Calculated properties

Compound & Symmetry & Case & Theory & avg. transverse strain εT [%] \\
\hline
Ga2TeSe & R3m & +2.25% uniaxial strain along [1-100] & PBE+D3(BJ) & -0.570 \\
Fe3SSe2 & P-6m2 & uniaxial strain ε = -1.6% along [1-100] & DFT-PBE & 0.341 \\
TiHfO4 & Pc & uniaxial strain ε = +2.4% along [010] & DFT-PBE & -0.789 \\
GaInO3 & R-3 & uniaxial strain ε = +1% along [1-100] & DFT-PBEsol & -0.331 \\